Simulation summary

LDA gives a Hf6MoAl(100) slab (I4/mmm) (11.3 Å thick) a density of states within about 0.2 eV of the Fermi level of 0.932 states/eV per atom.